Crystal & Symmetry & System & Theory & Computed smallest valence-to-conduction band gap at the same k-point [eV] \\
\hline
caesium tribromide (CsBr3) & Pnma & - & HSE06 & 3.574 \\
Sn6SSe5 & C2/m & (010)-oriented surface, 12.6 Å thin film & r²SCAN & 0.899 \\
Cd2Zn3S5 & Cm & (010) surface, 5.8 Å film & r2SCAN+D3(BJ) & 2.540 \\
2H-YCuO2 & - & (11-20)-oriented surface, 8.8 Å thin film & PBEsol & 1.911 \\